Relaxed structures from a DFT study of interstitial H at the (011) twin boundary in monoclinic HfO2

They can include metastable forms and reference structures, such as a clean host or a free molecule. Learned potentials proposed many of the starting structures, and made any amorphous part.

A periodic cell (HHf80O160, charge -1), relaxed in r2SCAN:
241
Lattice="-3.3708 10.3634 -10.4455 3.3708 10.3634 10.4455 14.469 0 5.2227" pbc="T T T"
Hf -2.483 10.576 -8.924
O -0.97 9.3 -8.473
O 3.37 11.233 -7.081
O -1.735 11.261 -7.047
Hf -0.038 10.135 -6.766
Hf 5.091 10.154 -6.801
O 3.916 8.651 -6.079
O -1.192 13.832 -6.06
O -1.226 8.684 -5.967
O 0.626 6.457 -5.371
O 0.627 11.624 -5.363
O 5.743 11.622 -5.376
O 1.126 14.287 -5.15
O 1.122 9.111 -5.146
O 6.229 9.112 -5.149
O 2.939 6.915 -4.459
O 2.943 12.087 -4.453
O 8.052 12.096 -4.442
Hf 4.659 7.996 -4.178
Hf -0.446 13.173 -4.168
Hf 4.666 13.172 -4.175
Hf -0.452 7.999 -4.144
Hf 1.775 5.41 -3.732
Hf 1.766 10.586 -3.733
Hf 6.873 10.585 -3.738
Hf 1.776 15.754 -3.74
O 3.487 9.501 -3.456
O 8.589 9.508 -3.46
O 3.504 14.686 -3.475
O 5.309 6.528 -2.76
O 0.193 11.697 -2.753
O 5.299 11.703 -2.76
O 0.195 16.878 -2.766
O 0.201 6.515 -2.747
O 10.413 11.701 -2.748
O 0.699 3.85 -2.527
O 0.691 9.032 -2.526
O 5.798 9.036 -2.533
O 10.861 9.038 -2.508
O 0.686 14.202 -2.541
O 5.806 14.211 -2.534
O 2.514 6.058 -1.83
O 7.627 6.061 -1.833
O 2.505 11.229 -1.833
O 7.605 11.233 -1.834
O 2.47 16.332 -1.829
Hf 4.236 4.973 -1.552
Hf 4.23 10.153 -1.556
Hf 4.237 15.338 -1.552
Hf 9.325 10.157 -1.545
Hf 1.335 2.369 -1.109
Hf 1.335 7.561 -1.114
Hf 6.444 7.564 -1.122
Hf 11.564 7.576 -1.115
Hf 1.337 12.745 -1.119
Hf 6.442 12.747 -1.119
Hf 11.552 12.748 -1.11
Hf 1.337 17.893 -1.145
O 3.071 13.805 -0.852
O 3.058 3.457 -0.845
O 3.056 8.646 -0.841
O 8.16 8.648 -0.834
O 8.176 13.814 -0.846
O 4.897 16.796 -0.157
O 4.872 6.459 -0.147
O 9.993 6.456 -0.148
O 4.874 11.624 -0.143
O 9.983 11.625 -0.137
O 0.259 3.927 0.085
O 5.377 3.963 0.075
O 0.259 9.116 0.084
O 5.369 9.118 0.083
O 10.471 9.118 0.098
O 0.263 14.299 0.075
O 5.37 14.292 0.083
O 10.479 14.292 0.089
O 0.264 19.472 0.077
O 2.082 17.276 0.736
O 2.079 1.711 0.796
O 2.075 6.918 0.785
O 7.184 6.919 0.783
O 12.301 6.905 0.79
O 2.075 12.102 0.784
O 7.184 12.095 0.783
O 12.297 12.093 0.789
O 7.231 17.244 0.759
Hf 3.807 2.811 1.049
Hf 3.767 18.499 0.969
Hf 8.916 2.816 1.056
Hf 3.8 7.999 1.06
Hf 8.909 7.998 1.064
Hf 3.8 13.184 1.057
Hf 8.901 13.184 1.064
Hf 0.901 5.403 1.494
Hf 6.015 5.408 1.491
Hf 11.13 5.403 1.497
Hf 0.904 10.591 1.494
Hf 6.012 10.59 1.496
Hf 11.12 10.588 1.504
Hf 0.914 15.794 1.474
Hf 5.996 15.802 1.479
Hf 11.127 15.771 1.492
O 2.627 4.323 1.764
O 7.744 4.336 1.765
O 12.856 4.323 1.773
O 2.631 9.514 1.768
O 7.734 9.508 1.776
O 12.837 9.501 1.802
O 2.628 14.699 1.759
O 7.725 14.684 1.772
O 12.847 14.685 1.767
O 4.448 16.935 2.45
O 4.413 1.342 2.46
O 9.565 1.343 2.465
O 4.443 6.524 2.466
O 9.556 6.523 2.468
O 4.444 11.711 2.468
O 9.55 11.707 2.475
O 9.558 16.891 2.464
O 4.938 3.849 2.686
O 10.051 3.853 2.696
O 4.937 9.035 2.697
O 10.042 9.034 2.702
O 4.932 14.229 2.693
O 10.045 14.22 2.696
O 4.905 19.446 2.665
O 10.052 19.403 2.689
O 6.75 6.049 3.404
O 11.865 6.046 3.403
O 1.642 6.05 3.392
O 1.645 11.238 3.396
O 6.747 11.235 3.403
O 11.858 11.233 3.409
O 1.647 16.446 3.378
O 6.75 16.431 3.385
O 11.865 16.415 3.394
Hf 3.363 4.966 3.665
Hf 8.474 4.968 3.671
Hf 13.592 4.965 3.671
Hf 3.368 10.158 3.673
Hf 8.472 10.153 3.678
Hf 13.584 10.153 3.68
Hf 8.465 15.338 3.66
Hf 13.587 15.33 3.665
Hf 3.368 15.36 3.653
Hf 5.572 2.365 4.089
Hf 10.692 2.374 4.1
Hf 5.58 7.562 4.111
Hf 10.687 7.56 4.11
Hf 10.687 12.748 4.114
Hf 5.577 12.755 4.107
Hf 5.558 17.937 4.077
Hf 10.688 17.93 4.097
O 7.299 3.45 4.367
O 12.418 3.453 4.376
O 2.197 8.641 4.375
O 7.302 8.641 4.386
O 12.418 8.634 4.384
O 2.198 13.842 4.375
O 7.302 13.827 4.383
O 12.415 13.823 4.38
O 12.414 19.01 4.374
O 14.226 1.26 5.082
O 4.007 6.44 5.073
O 9.12 6.441 5.078
O 14.235 6.44 5.083
O 4.011 11.632 5.079
O 9.114 11.628 5.085
O 14.233 11.63 5.083
O 9.115 16.811 5.073
O 14.216 16.802 5.072
O 9.61 3.925 5.3
O 4.504 9.119 5.306
O 9.613 9.116 5.302
O 4.505 14.309 5.303
O 9.611 14.3 5.305
O 6.305 6.927 6.024
O 11.427 6.92 6.013
O 6.309 12.118 6.021
O 11.423 12.111 6.017
O 11.425 17.287 6.001
Hf 13.152 2.806 6.277
Hf 2.933 7.998 6.277
Hf 8.034 8.016 6.302
Hf 13.152 7.998 6.285
Hf 2.939 13.181 6.279
Hf 8.045 13.177 6.291
Hf 13.155 13.184 6.282
Hf 13.149 18.366 6.277
Hf 10.256 5.398 6.71
Hf 5.167 10.582 6.729
Hf 10.244 10.583 6.727
Hf 10.255 15.775 6.711
O 11.987 4.319 6.978
O 6.884 9.536 6.99
O 11.995 9.523 6.978
O 6.87 14.695 6.994
O 11.983 14.699 6.987
O 8.683 6.514 7.682
O 13.801 6.522 7.691
O 3.579 11.706 7.696
O 8.696 11.716 7.697
O 13.808 11.713 7.69
O 13.804 16.893 7.68
O 14.293 3.849 7.915
O 4.066 9.028 7.912
O 9.191 9.034 7.9
O 14.304 9.035 7.913
O 9.183 14.233 7.913
O 14.296 14.225 7.912
O 11.006 6.018 8.599
O 11.012 11.228 8.619
O 5.871 11.206 8.655
Hf 12.72 4.966 8.888
Hf 12.731 10.152 8.889
Hf 12.733 15.349 8.883
Hf 7.603 10.151 8.998
Hf 9.836 7.555 9.301
Hf 14.937 7.562 9.327
Hf 9.857 12.759 9.307
Hf 14.944 12.757 9.326
O 6.508 8.463 9.435
O 11.609 8.597 9.559
O 11.573 13.842 9.602
O 13.38 6.434 10.299
O 13.377 11.631 10.3
O 8.338 11.719 10.277
O 8.962 9.047 10.477
O 13.876 9.119 10.528
O 13.874 14.306 10.526
H 7.088 10.056 10.902
O 15.679 6.917 11.228
O 10.588 12.099 11.227
O 15.684 12.104 11.226
Hf 12.282 7.998 11.488
Hf 9.349 10.579 11.895
Hf 14.507 10.591 11.935
O 11.111 9.509 12.196
O 16.231 9.51 12.209
O 15.244 11.232 13.837
Hf 16.971 10.15 14.113

A periodic cell (HHf108O216, charge -1), relaxed in r2SCAN:
325
Lattice="9.3556 -7.3571 0 5.9847 7.3571 0 -0.0218 0.1695 32.8333" pbc="T T T"
O 9.653 -6.722 0.188
O 10.525 0.641 0.228
O 5.414 0.656 0.234
O 5.945 -1.96 1.105
O 11.064 -1.958 1.123
O 6.818 5.393 1.08
O 3.034 0.949 1.445
O 13.264 0.943 1.435
Hf 9.025 -4.996 1.498
O 8.325 -2.889 1.462
O 8.141 0.935 1.45
Hf 9.869 2.346 1.515
Hf 4.745 2.365 1.546
O 4.079 4.462 1.474
O 9.185 4.455 1.465
Hf 14.57 -0.854 1.643
Hf 4.323 -0.874 1.666
Hf 9.439 -0.881 1.676
O 10.762 -4.411 2.316
O 6.497 2.931 2.345
O 11.618 2.922 2.309
O 9.572 -6.708 2.656
O 5.301 0.612 2.708
O 10.425 0.612 2.7
Hf 6.779 -2.791 2.974
Hf 11.909 -2.791 3.003
Hf 7.65 4.581 2.973
O 2.711 -0.858 3.194
O 7.815 -0.875 3.214
O 12.93 -0.869 3.206
O 7.913 -4.653 3.364
Hf 2.084 1.187 3.386
Hf 7.162 1.159 3.389
Hf 12.292 1.163 3.361
O 3.667 2.723 3.414
O 8.777 2.693 3.379
O 5.9 5.536 3.402
O 4.997 -1.923 3.462
O 10.121 -1.912 3.488
O 10.303 -5.456 4.906
O 11.207 1.917 4.919
O 7.412 -2.755 4.998
Hf 14.149 -1.247 5.035
O 6.078 1.859 4.959
O 8.332 4.63 4.978
O 12.551 -2.726 5.057
Hf 9.016 -1.257 5.081
Hf 3.909 -1.231 5.063
O 3.215 0.782 5.162
O 8.358 0.78 5.161
O 13.451 0.795 5.151
Hf 8.549 -4.614 5.437
Hf 9.421 2.747 5.437
Hf 4.356 2.785 5.616
O 5.685 4.349 5.711
O 5.687 -0.717 5.917
O 10.753 -0.666 5.991
O 6.501 6.711 5.976
O 4.577 -3.022 6.059
O 9.69 -3.016 6.05
Hf 1.656 0.911 6.684
Hf 6.77 0.868 6.676
Hf 11.89 0.902 6.668
O 6.969 -4.509 6.925
Hf 6.342 -2.474 6.932
O 2.553 2.799 6.921
O 7.843 2.849 6.918
Hf 7.233 4.918 6.902
Hf 11.471 -2.475 6.957
O 2.809 -0.976 7.037
O 13.05 -0.982 7.045
O 7.915 -0.979 7.052
O 9.217 -5.581 7.231
O 4.929 1.527 7.235
O 10.126 1.795 7.234
H 4.511 3.716 7.363
O 5.218 -1.793 8.507
O 10.287 -1.807 8.515
O 6.067 5.529 8.479
O 2.292 0.949 8.71
O 12.52 0.948 8.7
O 7.417 0.959 8.703
Hf 3.888 2.511 8.734
Hf 8.106 -4.923 8.803
O 7.472 -2.874 8.824
Hf 8.979 2.449 8.798
O 8.359 4.494 8.815
O 12.502 -2.818 8.887
Hf 3.457 -0.898 9.062
Hf 8.549 -0.925 9.074
Hf 13.663 -0.935 9.067
O 9.862 -4.357 9.701
O 5.654 3.006 9.672
O 10.751 3.006 9.691
O 8.817 -6.717 9.772
O 4.569 0.658 9.796
O 9.686 0.651 9.777
Hf 5.908 -2.757 10.304
Hf 10.994 -2.764 10.327
Hf 6.791 4.6 10.287
O 1.873 -0.805 10.579
O 6.971 -0.795 10.59
O 12.095 -0.788 10.603
Hf 1.223 1.237 10.648
O 7.045 -4.627 10.745
Hf 6.301 1.241 10.657
Hf 11.429 1.238 10.669
O 2.802 2.744 10.741
O 7.926 2.741 10.739
O 4.122 -1.929 10.816
O 9.205 -1.93 10.831
O 4.997 5.421 10.816
O 9.465 -5.445 12.262
O 5.223 1.923 12.268
O 10.332 1.913 12.267
O 6.544 -2.706 12.371
O 11.656 -2.7 12.38
Hf 3.046 -1.166 12.368
Hf 8.145 -1.159 12.381
Hf 13.273 -1.164 12.371
O 7.419 4.652 12.366
O 2.406 0.867 12.524
O 7.514 0.873 12.535
O 12.632 0.872 12.542
Hf 7.687 -4.569 12.762
Hf 3.438 2.791 12.753
Hf 8.55 2.79 12.759
O 4.91 -0.614 13.044
O 10.016 -0.614 13.048
O 5.783 6.742 13.039
O 8.821 -2.922 13.434
O 4.582 4.435 13.426
O 9.696 4.434 13.425
Hf 0.785 0.881 14.062
Hf 5.896 0.882 14.071
Hf 11.011 0.879 14.072
Hf 5.45 -2.349 14.247
Hf 10.564 -2.348 14.246
Hf 6.325 5.009 14.239
O 6.14 -4.457 14.284
O 11.252 -4.46 14.279
O 2.075 -0.933 14.297
O 7.183 -0.934 14.306
O 12.301 -0.935 14.301
O 7.011 2.901 14.281
O 8.519 -5.396 14.627
O 4.273 1.961 14.625
O 9.388 1.963 14.627
O 4.813 -0.629 15.517
O 9.929 -0.627 15.52
O 5.686 6.725 15.511
Hf 7.392 -4.607 16.058
O 6.569 -2.692 16.059
O 11.681 -2.694 16.056
Hf 2.935 -1.052 16.115
Hf 8.052 -1.054 16.121
Hf 13.165 -1.056 16.116
Hf 3.149 2.749 16.056
Hf 8.264 2.751 16.058
O 7.439 4.666 16.055
O 1.935 0.947 16.161
O 7.048 0.95 16.161
O 12.163 0.948 16.161
O 3.941 -2.925 16.313
O 9.055 -2.924 16.317
O 4.811 4.431 16.317
O 8.529 -5.429 17.538
O 4.286 1.928 17.538
O 9.4 1.928 17.538
Hf 5.354 -2.545 17.808
Hf 10.469 -2.546 17.809
Hf 6.226 4.812 17.808
O 6.138 -4.509 17.948
O 11.251 -4.509 17.949
O 1.792 -1.042 17.891
O 6.905 -1.041 17.892
O 12.019 -1.042 17.891
O 7.01 2.849 17.949
Hf 0.808 0.863 18.05
Hf 11.034 0.863 18.049
Hf 5.92 0.864 18.05
O 4.422 -0.716 18.29
O 9.534 -0.717 18.288
O 14.647 -0.717 18.286
O 8.907 -3.102 19.056
O 4.665 4.255 19.056
O 9.777 4.255 19.054
Hf 7.686 -4.667 19.399
Hf 3.444 2.691 19.399
Hf 8.558 2.69 19.4
O 2.332 0.795 19.61
O 7.446 0.795 19.61
O 12.559 0.795 19.609
Hf 2.961 -1.257 19.715
Hf 8.074 -1.257 19.716
Hf 13.188 -1.257 19.715
O 6.517 -2.7 19.821
O 11.631 -2.699 19.821
O 7.389 4.658 19.822
O 9.318 -5.83 19.916
O 5.077 1.529 19.916
O 10.19 1.528 19.916
O 4.259 -1.599 21.243
O 9.373 -1.599 21.244
O 5.131 5.759 21.243
O 7.015 -4.667 21.414
O 2.773 2.69 21.415
O 7.887 2.69 21.415
Hf 1.201 1.237 21.5
Hf 6.314 1.236 21.501
Hf 11.427 1.236 21.5
O 1.876 -0.779 21.608
O 6.989 -0.779 21.608
O 12.103 -0.779 21.608
Hf 5.875 -2.738 21.824
Hf 10.989 -2.738 21.825
Hf 6.746 4.62 21.824
O 9.749 -4.286 22.227
O 5.507 3.071 22.227
O 10.62 3.07 22.227
O 8.917 -6.66 22.626
O 4.674 0.697 22.625
O 9.788 0.697 22.625
Hf 3.445 -0.849 23.065
Hf 8.558 -0.85 23.066
Hf 13.671 -0.849 23.065
O 7.45 -2.81 23.283
O 12.563 -2.809 23.283
O 8.321 4.548 23.283
Hf 8.115 -4.836 23.37
Hf 3.874 2.522 23.371
Hf 8.987 2.521 23.37
O 2.313 1.065 23.477
O 7.426 1.064 23.477
O 12.539 1.064 23.477
O 5.084 -1.952 23.647
O 10.198 -1.952 23.648
O 5.955 5.406 23.647
O 9.363 -5.23 24.919
O 5.122 2.127 24.919
O 10.234 2.126 24.919
O 2.777 -0.888 25.088
O 7.891 -0.889 25.089
O 13.004 -0.888 25.089
Hf 6.331 -2.347 25.201
Hf 11.444 -2.347 25.202
Hf 7.202 5.011 25.201
O 6.997 -4.373 25.284
O 2.756 2.985 25.285
O 7.869 2.984 25.285
Hf 1.646 1.024 25.504
Hf 6.759 1.023 25.505
Hf 11.873 1.023 25.505
O 5.529 -0.523 25.94
O 10.643 -0.523 25.942
O 6.4 6.835 25.942
O 4.697 -2.896 26.34
O 9.81 -2.895 26.34
O 5.568 4.461 26.339
Hf 8.571 -4.445 26.747
Hf 4.329 2.912 26.748
Hf 9.443 2.911 26.747
O 3.215 0.954 26.958
O 8.328 0.953 26.96
O 13.442 0.954 26.96
Hf 3.891 -1.061 27.07
Hf 9.005 -1.061 27.073
Hf 14.116 -1.062 27.072
O 7.431 -2.514 27.152
O 12.544 -2.513 27.154
O 8.303 4.844 27.151
O 10.189 -5.58 27.321
O 5.944 1.77 27.322
O 11.058 1.77 27.323
O 5.129 -1.353 28.65
O 5.997 6.002 28.649
O 7.929 -4.482 28.746
O 10.242 -1.354 28.654
O 3.686 2.875 28.747
O 8.799 2.874 28.746
Hf 2.129 1.434 28.854
Hf 7.242 1.432 28.856
Hf 12.358 1.433 28.856
O 2.761 -0.618 28.958
O 7.873 -0.621 28.96
O 12.987 -0.619 28.961
Hf 6.759 -2.517 29.171
Hf 11.874 -2.516 29.176
Hf 7.628 4.842 29.168
O 5.534 -4.08 29.5
O 10.652 -4.079 29.514
O 6.404 3.279 29.499
O 0.659 0.893 30.257
O 5.776 0.892 30.275
O 10.894 0.89 30.278
Hf 4.284 -0.686 30.519
Hf 9.396 -0.688 30.523
Hf 14.511 -0.685 30.522
O 8.308 -2.677 30.62
O 4.066 4.682 30.623
O 9.179 4.68 30.618
O 3.294 1.221 30.683
O 8.408 1.218 30.68
O 13.522 1.221 30.68
Hf 9.096 -4.64 30.767
Hf 4.856 2.724 30.769
Hf 9.965 2.718 30.76
O 11.03 -1.754 31.036
O 5.919 -1.749 31.028
O 6.796 5.611 31.022
O 6.302 3.11 32.219
O 11.398 3.104 32.227
O 10.522 -4.256 32.253
O 3.167 -0.773 32.414
O 8.271 -0.773 32.411
O 13.379 -0.775 32.405
O 7.89 -4.486 32.519
Hf 7.054 -2.576 32.51
Hf 12.166 -2.575 32.524
Hf 2.165 1.231 32.46
Hf 7.266 1.232 32.464
Hf 12.378 1.236 32.456
O 3.656 2.874 32.528
O 8.77 2.86 32.523
Hf 7.928 4.771 32.502

A periodic cell (HHf108O216, charge -1), relaxed in r2SCAN:
325
Lattice="9.3556 -7.3571 0 5.9847 7.3571 0 -0.0218 0.1695 32.8333" pbc="T T T"
O 9.651 -6.725 0.226
O 5.407 0.628 0.218
O 10.523 0.629 0.22
O 5.948 -1.963 1.111
O 11.063 -1.961 1.112
O 6.818 5.396 1.111
O 3.036 0.935 1.437
O 8.153 0.934 1.432
O 13.261 0.933 1.441
Hf 9.012 -5.009 1.499
O 8.325 -2.901 1.456
Hf 4.773 2.348 1.492
Hf 9.887 2.35 1.491
O 4.084 4.461 1.459
O 9.197 4.457 1.454
Hf 4.325 -0.879 1.666
Hf 9.44 -0.882 1.667
Hf 14.551 -0.88 1.676
O 10.754 -4.435 2.312
O 6.516 2.922 2.304
O 11.625 2.924 2.313
O 9.554 -6.742 2.698
O 5.32 0.614 2.69
O 10.427 0.614 2.693
Hf 6.786 -2.79 2.978
Hf 11.898 -2.791 2.985
Hf 7.649 4.569 2.975
O 2.705 -0.872 3.196
O 7.822 -0.872 3.203
O 12.93 -0.867 3.213
O 7.918 -4.652 3.372
Hf 2.063 1.164 3.366
Hf 7.191 1.159 3.357
Hf 12.29 1.166 3.37
O 3.68 2.7 3.358
O 8.793 2.707 3.366
O 5.004 -1.912 3.47
O 10.113 -1.922 3.469
O 5.871 5.445 3.476
O 10.339 -5.421 4.921
O 6.131 1.93 4.907
O 11.215 1.929 4.921
O 7.411 -2.74 4.999
O 12.535 -2.744 4.997
O 8.292 4.627 4.993
Hf 3.907 -1.237 5.069
Hf 9.035 -1.24 5.081
Hf 14.114 -1.237 5.09
O 3.241 0.788 5.135
O 8.365 0.796 5.147
O 13.464 0.805 5.159
Hf 4.342 2.765 5.41
Hf 9.428 2.757 5.434
Hf 8.546 -4.6 5.45
O 10.768 -0.658 5.941
O 4.586 -3.005 6.047
O 5.651 -0.651 5.961
O 5.474 4.357 6.037
O 6.519 6.718 5.965
O 9.682 -3.006 6.066
Hf 1.673 0.935 6.671
Hf 6.788 0.925 6.664
Hf 11.88 0.898 6.676
O 6.977 -4.493 6.923
Hf 6.357 -2.449 6.94
O 2.835 2.819 6.851
O 7.864 2.875 6.913
Hf 7.23 4.923 6.935
Hf 11.448 -2.511 7.003
O 7.92 -0.959 7.035
O 2.816 -0.947 7.037
O 13.044 -0.949 7.028
O 5.049 1.807 7.223
O 10.118 1.793 7.23
O 9.269 -5.529 7.259
H 10.825 -3.716 8.374
O 5.21 -1.795 8.504
O 10.408 -1.526 8.502
O 6.119 5.581 8.507
O 2.286 0.982 8.693
O 7.422 0.979 8.686
O 12.527 0.976 8.7
Hf 8.103 -4.917 8.835
O 7.493 -2.848 8.819
O 12.783 -2.799 8.816
Hf 3.865 2.475 8.781
Hf 8.994 2.474 8.806
O 8.368 4.509 8.813
Hf 3.447 -0.902 9.069
Hf 8.567 -0.867 9.062
Hf 13.68 -0.911 9.054
O 4.583 0.667 9.746
O 5.646 3.016 9.687
O 10.759 3.023 9.679
O 8.836 -6.711 9.761
O 9.649 0.718 9.82
O 9.652 -4.349 10.027
Hf 10.981 -2.784 10.121
Hf 5.915 -2.747 10.301
Hf 6.787 4.614 10.3
O 1.886 -0.795 10.587
O 6.978 -0.779 10.576
O 12.121 -0.782 10.575
Hf 1.188 1.248 10.703
Hf 11.428 1.232 10.675
Hf 6.321 1.257 10.656
O 2.785 2.726 10.681
O 7.924 2.755 10.739
O 7.005 -4.63 10.76
O 4.13 -1.917 10.818
O 9.258 -1.859 10.778
O 5.033 5.456 10.831
O 5.215 1.912 12.25
O 9.436 -5.536 12.335
O 11.669 -2.723 12.323
Hf 8.174 -1.159 12.348
O 10.339 1.923 12.276
O 6.559 -2.693 12.359
Hf 3.044 -1.163 12.376
Hf 13.252 -1.186 12.351
O 7.423 4.653 12.373
O 2.407 0.869 12.531
O 7.522 0.875 12.523
O 12.626 0.858 12.543
Hf 3.427 2.792 12.734
Hf 7.687 -4.581 12.765
Hf 8.558 2.791 12.763
O 4.911 -0.611 13.037
O 10.035 -0.612 13.03
O 5.764 6.708 13.081
O 8.84 -2.93 13.393
O 4.575 4.411 13.421
O 9.703 4.436 13.429
Hf 0.766 0.854 14.095
Hf 5.898 0.881 14.062
Hf 11.013 0.874 14.072
Hf 10.591 -2.365 14.191
Hf 5.468 -2.345 14.222
Hf 6.311 4.996 14.24
O 6.152 -4.455 14.272
O 11.257 -4.462 14.264
O 2.072 -0.943 14.303
O 7.195 -0.935 14.287
O 12.302 -0.948 14.293
O 7.012 2.889 14.276
O 4.273 1.958 14.615
O 9.392 1.96 14.632
O 8.518 -5.393 14.657
O 9.922 -0.656 15.504
O 4.811 -0.641 15.51
O 5.683 6.722 15.55
O 6.544 -2.691 16.048
O 11.658 -2.704 16.043
Hf 3.149 2.745 16.047
Hf 7.387 -4.601 16.069
Hf 2.937 -1.066 16.115
Hf 8.048 -1.062 16.107
Hf 13.149 -1.061 16.111
Hf 8.261 2.746 16.061
O 7.424 4.655 16.052
O 1.935 0.945 16.166
O 7.043 0.943 16.16
O 12.147 0.943 16.157
O 3.916 -2.935 16.344
O 4.793 4.425 16.318
O 9.013 -2.94 16.352
O 8.519 -5.442 17.549
O 4.285 1.923 17.535
O 9.395 1.919 17.543
Hf 10.458 -2.554 17.802
Hf 5.349 -2.548 17.811
Hf 6.218 4.809 17.804
O 11.248 -4.512 17.948
O 1.793 -1.051 17.891
O 12.02 -1.052 17.888
O 6.907 -1.048 17.891
O 6.135 -4.511 17.953
Hf 0.803 0.854 18.049
Hf 5.919 0.858 18.047
O 7.007 2.846 17.951
Hf 11.031 0.855 18.052
O 4.421 -0.721 18.294
O 9.539 -0.722 18.296
O 14.656 -0.723 18.314
O 8.91 -3.109 19.072
O 4.662 4.248 19.057
O 9.781 4.249 19.071
Hf 7.687 -4.672 19.403
Hf 3.44 2.686 19.395
Hf 8.555 2.687 19.4
O 2.328 0.788 19.61
O 7.442 0.79 19.611
O 12.554 0.787 19.613
Hf 2.957 -1.263 19.715
Hf 8.073 -1.262 19.715
Hf 13.185 -1.265 19.717
O 6.516 -2.704 19.825
O 11.628 -2.706 19.824
O 7.386 4.652 19.825
O 9.317 -5.832 19.922
O 5.073 1.524 19.917
O 10.186 1.523 19.921
O 4.257 -1.601 21.249
O 9.371 -1.6 21.249
O 5.125 5.75 21.25
O 7.012 -4.674 21.419
O 2.771 2.683 21.417
O 7.884 2.683 21.419
Hf 1.198 1.231 21.499
Hf 6.31 1.231 21.498
Hf 11.424 1.231 21.5
O 1.872 -0.784 21.611
O 6.986 -0.783 21.611
O 12.099 -0.784 21.613
Hf 5.872 -2.741 21.824
Hf 10.985 -2.742 21.823
Hf 6.743 4.614 21.825
O 9.747 -4.292 22.232
O 5.505 3.065 22.231
O 10.618 3.066 22.231
O 8.914 -6.665 22.629
O 4.672 0.692 22.629
O 9.786 0.693 22.631
Hf 3.442 -0.854 23.066
Hf 8.555 -0.853 23.066
Hf 13.669 -0.854 23.067
O 7.446 -2.814 23.286
O 12.559 -2.815 23.286
O 8.318 4.543 23.287
Hf 8.113 -4.841 23.37
Hf 3.87 2.516 23.369
Hf 8.984 2.516 23.37
O 2.31 1.058 23.482
O 7.423 1.058 23.482
O 12.537 1.058 23.483
O 5.08 -1.956 23.652
O 10.193 -1.957 23.652
O 5.952 5.4 23.652
O 9.359 -5.236 24.924
O 5.117 2.122 24.923
O 10.231 2.122 24.924
O 2.775 -0.894 25.094
O 7.889 -0.894 25.094
O 13.002 -0.895 25.094
Hf 6.328 -2.351 25.2
Hf 11.441 -2.352 25.2
Hf 7.199 5.006 25.201
O 6.994 -4.378 25.288
O 2.751 2.979 25.288
O 7.865 2.979 25.288
Hf 1.643 1.019 25.506
Hf 6.756 1.019 25.505
Hf 11.87 1.019 25.506
O 5.527 -0.527 25.946
O 10.64 -0.527 25.946
O 6.398 6.83 25.945
O 4.695 -2.901 26.344
O 9.808 -2.901 26.344
O 5.566 4.456 26.344
Hf 8.568 -4.45 26.747
Hf 4.326 2.907 26.747
Hf 9.44 2.908 26.747
O 3.212 0.949 26.963
O 8.325 0.949 26.963
O 13.438 0.949 26.963
Hf 3.887 -1.066 27.071
Hf 9 -1.067 27.07
Hf 14.114 -1.067 27.071
O 7.428 -2.52 27.156
O 12.542 -2.521 27.156
O 8.3 4.837 27.157
O 10.183 -5.589 27.328
O 5.941 1.768 27.327
O 11.055 1.769 27.328
O 7.926 -4.488 28.75
O 5.125 -1.358 28.655
O 10.238 -1.359 28.654
O 3.684 2.869 28.75
O 8.797 2.869 28.75
O 5.996 5.999 28.655
Hf 2.127 1.427 28.856
Hf 7.241 1.427 28.855
Hf 12.354 1.427 28.856
O 2.756 -0.625 28.962
O 7.869 -0.625 28.961
O 12.982 -0.625 28.961
Hf 6.757 -2.521 29.171
Hf 11.87 -2.521 29.171
Hf 7.628 4.837 29.172
O 5.537 -4.086 29.517
O 10.649 -4.086 29.515
O 6.408 3.272 29.515
O 0.667 0.886 30.285
O 5.781 0.887 30.282
O 10.893 0.886 30.281
Hf 4.28 -0.693 30.522
Hf 9.395 -0.694 30.521
Hf 14.507 -0.694 30.521
O 8.305 -2.68 30.622
O 4.063 4.679 30.622
O 9.176 4.678 30.623
O 3.296 1.212 30.68
O 8.409 1.21 30.679
O 13.522 1.211 30.68
Hf 9.089 -4.642 30.763
Hf 4.846 2.715 30.762
Hf 9.96 2.715 30.763
O 5.915 -1.758 31.034
O 11.029 -1.758 31.033
O 6.785 5.599 31.033
O 10.504 -4.261 32.254
O 6.26 3.094 32.254
O 11.373 3.095 32.258
O 3.151 -0.778 32.41
O 8.267 -0.78 32.41
O 13.379 -0.777 32.41
O 7.875 -4.496 32.516
Hf 7.051 -2.581 32.514
Hf 12.166 -2.579 32.515
Hf 2.149 1.225 32.455
Hf 7.263 1.223 32.45
Hf 12.38 1.222 32.456
O 3.633 2.863 32.515
O 8.745 2.862 32.512
Hf 7.922 4.777 32.514
